1. MnZnO3 (R32), +1.5% biaxial strain in the (0001) plane: PET-OMat-S (machine-learned potential) energy relative to the unstrained cell 4.539 meV/atom, mean in-plane stress, positive in tension 4.611 GPa
2. SnSi4C5 (R3m), +1.6% uniaxial strain along [0001], other dimensions held: DFT (PBE) calculated band gap 0.8 eV